ReNiRu2 (space group Cmcm) | r2SCAN | calculated density 14.27 g cm⁻³ | E_compound − E_competing phases 69 meV per atom | energy of cohesion 6.20 eV atom⁻¹ | DOS at EF 0.92 per eV per atom
ScGa3O3N2 (space group P63/mmc) | HSE06 | calculated E_gap 3.85 eV